Computed values

crystal & space group & case & theory & remark & result \\
\hline
polar o-phase (Pca21) ZrO$_{2}$ (001) film with 6 layers of metal ions and vacuum on both sides & - & [001] polar axis, two-sided NH$_{3}$ adsorption, 1 per side per 27 Å² cell, sides defined by the as-cut polarization & PBEsol on r2SCAN+rVV10 geometries & not checked against measurements; the film left that phase as it relaxed, and what it became depends on the search; rough, as the bare film leaves this phase & average adsorption energy E$_{ads}$ per NH$_{3}$ molecule, referenced to the clean slab (negative if favourable) -1.452 eV \\
one Mo atom on free-standing single-layer h-BN with a tetravacancy (one N and its three neighbours) having 6 H-terminated rim atoms, one H each & - & - & RPBE on r2SCAN+rVV10 geometries & the same calculation in r2SCAN+rVV10 missed its lab check & transition-state energy for penetration relative to the free atom 1.78 eV; energy relative to an adatom on the pristine sheet at the transition state for passing through 1.66 eV \\
gas-phase reaction Co(CO)2(NO)(PMe3) → Co(CO)2(NO) + PMe3 & - & - & ωB97M-V//PBE0-D3(BJ) & this method missed its lab check; the functionals disagree widely; spin-contaminated & bond dissociation enthalpy at 298 K 151.3 kJ mol⁻¹; reaction free energy at 298 K and 1 bar 99 kJ mol⁻¹; reaction free energy at 500 K and 1 bar 60 kJ mol⁻¹; reaction free energy at 700 K and 1 bar 23 kJ mol⁻¹ \\
amorphous SiO$_{2}$ with 4.1 OH groups/nm² & - & N atom (in a molecule with no bond to the surface; bonded to 2 C and Sn; accepting an H bond from O) of intact adsorbed Sn(NMe2)4, adsorbed at an areal density of 0.69/nm² & r2SCAN+rVV10 & one small patch, and a learned potential made the glass; the surface is metastable, as it has a lower form; at best metastable, as a reacted form is lower & length of the N–C bond 1.47 Å; length of the N–Sn bond 2.10 Å; d(H···A) of the H-bond accepted from O 1.43 Å; height above the topmost non-hydrogen atom of the adsorbate-free surface 1.5 Å \\
H interstitial near the interfaces of HfO$_{2}$ on SiO$_{2}$ on Si(110) & - & 2.7 Å into the amorphous SiO2 from interface 3, the second interface of SiO2 with HfO2, bonded to 1 O at charge +1, bonded to 1 Hf at charge -1 & TASK & one site in one model; its depth differs with its charge; the same calculation in HSE06 missed its lab check & spacing of the (q/q−1) and (q+1/q) charge transition levels, U_eff = ε(q/q−1) − ε(q+1/q), at q = 0 -2.05 eV \\
a-InGaZnO$_{4}$ obtained at a quenching rate of 270 K ps⁻¹ & - & In atom (bonded to 5 O; 3.92 Å from the defect) at interstitial H (charge -1; as a hydroxyl; nearest metals In at 2.5 Å, In at 2.5 Å, In at 2.8 Å, Zn at 2.8 Å and In at 3.0 Å) & DFT-r2SCAN & such values missed their lab check, which had only other elements; a learned potential made the glass; metals trap two of the electrons, and in HSE06 such forms are almost never as stable as charge +1 & ¹¹⁵In NMR quadrupolar coupling parameter C_Q 343 MHz; electric-field-gradient (EFG) asymmetry η 0.47 \\
Si(001)-(2×1):H surface, apart from the reacting sites & - & reaction PH3(g) → PH2* + H* (dissociative adsorption) at the two atoms of one dimer (bare Ge and bare Ge), 2.36 nm² surface cell & transition-state theory on ωB97M-V//r2SCAN+rVV10 with a CCSD(T) cluster correction & r2SCAN+rVV10 missed its lab check on barriers & log10(k/s⁻¹) from the adsorbed state at 800 °C 8.4; log10(k/s⁻¹) from the adsorbed state at 1000 °C 9.0 \\
cubic tantalum monocarbide & Fm$\bar{3}$m & random distribution of Ti on the Ta sublattice, Ta-site fraction 6%, overall site fraction 2.9/100, no phonons, direction-averaged & LDA + Kubo-Greenwood on PBEsol geometries & not checked against measurements; the extrapolation to zero broadening is over 20% unsure & ρ$_{0}$ 0.88 μΩ·cm; specific residual resistivity of the defects ρ$_{0}$/c 0.31 μΩ cm per % of sites \\
SiH$_{4}$ adsorbed on the clean Pt(111) surface & - & coverage 0.94 per nm², reacted: split into SiH (on Pt) and 3 × H (on Pt), 3 Si-H bonds opened & RPBE & - & length of the shortest adsorbate-to-surface Si-Pt bond 2.29 Å \\
In_BV_N centre in freestanding single-layer hexagonal BN & - & - & rev-vdW-DF2 & depends on the cell's size; not checked against measurements & formation energy when neutral (from solid In, α-B and N2 gas) 9.42 eV \\
amorphous In-Ga-Zn oxide (In:Ga:Zn = 1:1:2) & - & O atom (bonded to 2 In and 2 Zn; 3.85 Å from the defect) at an O vacancy holding two H (charge 0; as two H on metals; the missing O was bonded to 1 In and 3 Zn; nearest metals Zn at 1.8 Å, In at 2.1 Å, Zn at 2.1 Å, Zn at 2.6 Å and Zn at 3.5 Å) & LAK on r2SCAN geometries & such values missed their lab check; a learned potential made the glass & nuclear quadrupole coupling constant C_Q of ¹⁷O -1.94 MHz \\
dissociative electron attachment to gas-phase V(O)H$_{3}$ yielding VH$_{3}$⁻ + O & - & - & ωB97M-V//ωB97X-D3(BJ) & not checked against measurements; unsure, as CCSD(T) disagrees & reaction threshold energy from thermochemistry at 0 K 4.27 eV \\